DFT results

With r2SCAN+rVV10, we obtain for orthorhombic PdFr$_{2}$Se$_{2}$ in Immm a nearest neighbours (Pd–Se) of 2.51 Å and a nearest neighbours (Fr–Se) of 3.68 Å.

Calculations on triclinic Tm$_{4}$B$_{3}$C$_{4}$ in P$\bar{1}$ with r2SCAN meta-GGA yield a unscreened plasma energy of free electrons of 3.40 eV, a least unscreened plasma energy over polarisations of 1.94 eV, a lowest plasmon of 18.46 eV, a sunlight absorbed by an opaque piece of 61 %, a daylight through a 10 nm film of 47 % and a width of hyperbolic range of 0.28 eV.

Calculations on orthorhombic Rh$_{2}$ScB$_{3}$ in Cmcm with r2SCAN meta-GGA yield a nearest neighbours (B–B) of 1.77 Å, a nearest neighbours (Rh–B) of 2.14 Å and a nearest neighbours (Sc–B) of 2.51 Å.

With r2SCAN meta-GGA, we obtain for monoclinic Ru$_{2}$YCe$_{2}$ in C2/c a volume of 23 Å³ per atom.

With r2SCAN meta-GGA, we obtain for triclinic Mg$_{7}$H$_{4}$As$_{6}$O$_{24}$ in P$\bar{1}$ a formation energy of -2.0 eV per atom.

With r2SCAN+U, we obtain for BaCuFeF7 in C2 an electrons per atom (filled shells, F 2p) of 5.7 and a band centre from the valence band top (filled shells, F 2p) of -2.93 eV.

Calculations on tetragonal MnTaHf in I4mm with r2SCAN meta-GGA yield a states at Fermi level with spin-orbit coupling of 0.86 per eV per atom and a cohesive energy with spin-orbit coupling of 5.59 eV/atom.

Calculations on orthorhombic BiBa$_{2}$As$_{2}$ in Cmmm with r2SCAN+rVV10 yield a nearest neighbours (As–As) of 2.64 Å, a nearest neighbours (Bi–As) of 3.07 Å and a nearest neighbours (Ba–As) of 3.31 Å.

Calculations on trigonal Al$_{3}$Mn$_{4}$V$_{2}$ in P$\bar{3}$m1 with r2SCAN meta-GGA yield a resistivity times mean free path along worst axis of 84.5 ×10⁻¹⁶ Ω m².

Calculations on rhombohedral IrNi$_{3}$Mg$_{2}$ in R$\bar{3}$m with r2SCAN meta-GGA yield a resistivity times mean free path along worst axis of 12.4 ×10⁻¹⁶ Ω m² and a spin polarisation of current of 6 %.

With r2SCAN meta-GGA, we obtain for orthorhombic PtNi$_{3}$Si$_{4}$ in Pmm2 an interband ε2 (0.5 eV) of 20, an interband ε2 (0.75 eV) of 28, an interband ε2 (1 eV) of 24, an interband ε2 (1.25 eV) of 22, an interband ε2 (1.5 eV) of 22 and an interband ε2 (2 eV) of 23.

With r2SCAN+rVV10, we obtain for orthorhombic CdDyCsTe$_{3}$ in Cmcm a field gradient Vzz (Cs) of 3.21 ×10²¹ V/m², a field gradient's asymmetry (Cs) of 0.23, a quadrupole coupling size (Cs) of 0.266 MHz, a highest NQR line (Cs) of 0.057 MHz, a field gradient Vzz (Cd) of -5.04 ×10²¹ V/m² and a field gradient's asymmetry (Cd) of 0.42.

Calculations on hexagonal Ga$_{3}$Ti$_{2}$Zr$_{3}$ in P6$_{3}$/mcm with r2SCAN meta-GGA yield a colour CIELAB (L*) of 78, a colour CIELAB (a*) of -3, a colour CIELAB (b*) of 8 and a colour CIELAB (C*) of 8.

With r2SCAN meta-GGA, we obtain for cubic IrSc$_{2}$ in Fd$\bar{3}$m a plasma frequency of 1.43 eV, a rms Fermi velocity of 1.15 ×10⁵ m/s and a resistivity times mean free path of 30.1 ×10⁻¹⁶ Ω m².

Calculations on monoclinic Be$_{2}$Ag$_{2}$F$_{7}$ in C2/m with HSE06 hybrid DFT yield a calculated band gap of 0.7 eV.

Calculations on monoclinic V$_{2}$RbBr$_{6}$ in C2/m with r2SCAN meta-GGA yield a mean spins with what they induce (V) of 2.5 μB.

Calculations on monoclinic InCdKCl$_{4}$ in P2$_{1}$/m with r2SCAN+rVV10 yield an electrons per atom (filled shells, In 5p) of 0.7, an electrons per atom (filled shells, Cl 3p) of 5.6 and a band centre from the valence band top (filled shells, Cl 3p) of -2.23 eV.

Calculations on trigonal VSnSrF$_{6}$ in P$\bar{3}$1c with HSE06 hybrid DFT yield a sizes of the largest moments within atomic spheres (V) of 2.29 μB.

With r2SCAN meta-GGA, we obtain for monoclinic Al$_{2}$ZnSiO$_{6}$ in C2/c a mean electron effective mass of 0.54 electron masses.

Calculations on Na2MnU2(C2O4)6·4H2O in P-1 with r2SCAN+U yield a bulk over shear modulus of 2.33, a longitudinal sound speed of 4.55 km/s, a transverse sound speed of 2.37 km/s, a mean sound speed of 2.66 km/s, a Debye temperature of 354 K and a minimum lattice thermal conductivity of 1.0 W/(m K).

With r2SCAN meta-GGA, we obtain for the 99Ru Mössbauer resonance in orthorhombic IrRu$_{5}$V$_{2}$ in Amm2 a mean isomer shift against Ru metal of 0.05 mm/s.

Calculations on MgSc2O4 in Fd-3m with r2SCAN meta-GGA yield a mean electron effective mass of 0.97 electron masses.

Calculations on C4H6F4Li2N2O11S4 in P-1 with r2SCAN+rVV10 yield an electrons per atom (filled shells, S 3p) of 1.4, a band centre from the valence band top (filled shells, S 3p) of -6.99 eV, an electrons per atom (filled shells, O 2p) of 4.7, a band centre from the valence band top (filled shells, O 2p) of -3.05 eV, an electrons per atom (filled shells, F 2p) of 5.4 and a band centre from the valence band top (filled shells, F 2p) of -5.10 eV.

Calculations on hexagonal ZnNiY in P$\bar{6}$2m with r2SCAN meta-GGA yield a field gradient Vzz (Y) of 1.02 ×10²¹ V/m², a field gradient's asymmetry (Y) of 0.69, a field gradient Vzz (Zn) of 1.66 ×10²¹ V/m², a field gradient's asymmetry (Zn) of 0.77, a quadrupole coupling size (Zn) of 4.90 MHz and a highest NQR line (Zn) of 1.35 MHz.

With r2SCAN meta-GGA, we obtain for rhombohedral PdMg$_{2}$Si in R3m an interband ε2 (3 eV) of 9.5 and an interband ε2 (5 eV) of 6.6.

With r2SCAN meta-GGA, we obtain for SrPtCuAs2 in P4/nmm a quadrupole coupling size (Cu) of 0.479 MHz and a highest NQR line (Cu) of 0.240 MHz.

Calculations on CsNaPdH2 in I4mm with r2SCAN meta-GGA yield a volume of 22 Å³ per atom.

With r2SCAN+U, we obtain for rhombohedral SnMn$_{2}$CaO$_{6}$ in R3 a hole mass (in the ab plane) of 1.1 m_e and a hole mass (along c) of 1.1 m_e.

With r2SCAN+rVV10, we obtain for PtHBr in Ama2 a volume of 18 Å³ per atom.

With r2SCAN meta-GGA, we obtain for TiZn2 in Fd-3m a log moment slope with log volume of 0.60 and a hydrostatic bulk modulus of 118 GPa.

With r2SCAN meta-GGA, we obtain for orthorhombic SnMgCaO$_{4}$ in Imma a gap slope with pressure of 37.0 meV/GPa, a calculated gap slope with log volume of -4.78 eV, a calculated least direct gap slope with log volume of -4.97 eV and a hydrostatic bulk modulus of 129 GPa.

Calculations on monoclinic UFr$_{2}$F$_{7}$ in C2/c with r2SCAN+U yield an electron density of states mass of 27 m_e, an effective density of conduction states at 300 K of 3.5e+21 per cm³, a distance to the next conduction band of its spin of 0.22 eV, a hole density of states mass of 26 m_e, an effective density of valence states at 300 K of 3.3e+21 per cm³ and a distance to the next valence band of its spin of 1.64 eV.